With r²SCAN+D3(BJ)-ATM, we obtain for Na_Ba (12-fold site) in Ba2Nb2O7 (P21) (1 in every 8 substituted) a computed widest gap near the Fermi level of 3.144 eV and a computed gap between filled and empty levels of 0.000 eV. With GGA-PBEsol, we obtain for the (100) surface plane of CoPt3 (I4/mmm) (slab thickness = 3.8 Å) a density of states within about 0.2 eV of the Fermi level of 1.728 states/eV per atom, a spin polarisation near the Fermi level of -47.12 % and a largest spin moment on one atom of 2.168 μB. Calculations on P_Se in a sheet of HfPtS3Se (with 25% phosphorus) with HSE yield a computed widest gap near the Fermi level of 1.426 eV, a computed gap between filled and empty levels of 1.426 eV, a net spin moment of the cell of 1 μB and a largest spin moment on one atom of 0.419 μB. With GGA-PBEsol, we obtain for AlPdRhZn (P4mm) (remark: without LO-TO splitting) a top optical phonon of 332 cm-1. With PET-OMat-S (machine-learned potential), we obtain for Hf_Ni in nickel (1 in every 27 substituted) a substitution energy of -1.3 eV. Calculations on neutral Zr_W in O4WZr (I41/amd) (24-atom supercell) with r²SCAN-L yield a density of states within about 0.4 eV of the Fermi level of 0.526 states/eV per atom. Calculations on the (11-20) surface plane of CsS2Tm (R-3m) (slab thickness = 4.0 Å) with GGA-PBEsol yield a mean distance to the nearest neighbour of 2.794 Å, a distance between the film's outermost nuclei of 2.800 Å and a shortest distance between two atoms of 2.563 Å. Calculations on Ba2O5Ti2 (P4/mmm) with HLE17 yield a density of states within about 0.4 eV of the Fermi level of 0.445 states/eV per atom. Calculations on the (001) surface plane of BaSiTe3 (P-1) (slab thickness = 7.9 Å) with GGA-PBEsol yield an ionization energy of 5.0 eV. Calculations on the (110) surface plane of FeGaMnMo (F-43m) (slab thickness = 8.2 Å) with GGA-PBEsol yield a mean distance to the nearest neighbour of 2.446 Å, a distance between the film's outermost nuclei of 6.593 Å and a shortest distance between two atoms of 2.384 Å. Calculations on the (001) surface plane of Br2Po2Th (C2/m) (slab thickness = 13.5 Å) with HSE (remark: doubtful: the gap is so narrow that the bands may be crossed or inverted) yield a computed band gap of 0.0 eV. Calculations on ordered Sc0.875Al0.125N (R-3m) with r²SCAN+D3(BJ) yield an energy of formation of -2.2 eV/atom. With r²SCAN, we obtain for the (10-10) surface plane of Ag2AlY3 (P-3m1) (slab thickness = 4.4 Å) a mean distance to the nearest neighbour of 2.927 Å, a distance between the film's outermost nuclei of 2.900 Å and a shortest distance between two atoms of 2.867 Å. With HSE, we obtain for the (100) surface of BaVNiAs2 (I-4m2) (7.9 Å film) a net moment of 0.2 μB/atom. Calculations on Ir8Te3S9 (P1) with r²SCAN-L yield a mean electron mass of 0.82 m_e. With vdW-DF, we obtain for Ba2MnS6Sr (Fm-3m) a density of states within about 0.4 eV of the Fermi level of 0.764 states/eV per atom, a spin polarisation near the Fermi level of 2.47 % and a largest spin moment on one atom of 2.750 μB. Calculations on Na_Pt in pyrite-type platinum dinitride (1 in every 8 substituted) with GGA-PBEsol (remark: doubtful) yield a net spin moment of the cell of 0.440 μB and a largest spin moment on one atom of 0.028 μB. Calculations on BaCr2O8Pb (I-4) with GGA-PBEsol yield a mean electron mass of 1.71 m_e. With r²SCAN, we obtain for S substituting for O in Ra2ScPtO6 (Fm-3m) (1 in 24) a density of states within about 0.4 eV of the Fermi level of 0.554 states/eV per atom. With r²SCAN, we obtain for the (10-10) surface of Mg3Y3PtPd2 (P-62m) (19.0 Å film) a surface energy of 1.2 J/m2. Calculations on Cd2O8Si2Sn (C2/m) with B3LYP yield a computed widest gap near the Fermi level of 3.085 eV and a computed gap between filled and empty levels of 3.085 eV. Calculations on a neutral Ge vacancy (site 5 of 7) in SnGe7 (Imm2) (32-atom cell) with GFN1-xTB (tight binding) yield a density of states within about 0.4 eV of the Fermi level of 0.282 states/eV per atom. With SG4, we obtain for the (001) surface of TaO2 (P21/c) (5.1 Å film) an ionization energy of 4.6 eV. Calculations on the (010) surface plane of ordered Zr0.5Ti0.5Si2 (P-1) (slab thickness = 5.0 Å) with WC (remark: doubtful: it includes the strain energy of another functional's geometry) yield a surface energy of 1.8 J/m2. Calculations on Pt_Co in Al11Co (P-3m1) (1 in every 4 substituted) with GGA-PBEsol yield a density of states within about 0.4 eV of the Fermi level of 0.469 states/eV per atom, a spin polarisation near the Fermi level of -8.77 % and a largest spin moment on one atom of 0.602 μB. Calculations on the (10-10) surface of MoPd2Au2 (P-3m1) (4.8 Å film) with BLYP yield a work function of 4.6 eV. Calculations on neutral S_C (next to 3 Hf and 3 Zr) in ordered Hf1.5Zr0.5CS (P3m1) (32-atom supercell) with r²SCAN yield a mean outward shift of the defect site's first shell of neighbours of 0.154 Å and a largest shift of a host atom of 0.164 Å. Calculations on a neutral P-on-In antisite (4-fold site) in In2Al2N3P (P3m1) (32-atom cell, from the pure elements) with r²SCAN yield a defect formation energy of -1.8 eV. With WC, we obtain for huanzalaite (magnesium wolframate) a computed smallest direct gap of 3.433 eV. When MgWO4 (P2/c) is measured, the band gap is 4.06 eV (wolframite, direct, optical absorption). Calculations on the (110) surface plane of GeIn2Te (I-42d) (slab thickness = 6.8 Å) with HSE yield an electron affinity of 4.1 eV. Calculations on neutral H_i in Cs2H4Pd (P42/mnm) (28-atom cell, μ_i = μ_i(pure element)) with MACE-MPA-0 (machine-learned potential) yield a defect formation energy of 0.4 eV. Calculations on the (010) surface plane of ordered In0.4Al0.6As (Cm) (slab thickness = 8.3 Å) with r²SCAN+rVV10 yield an ionization energy of 5.5 eV.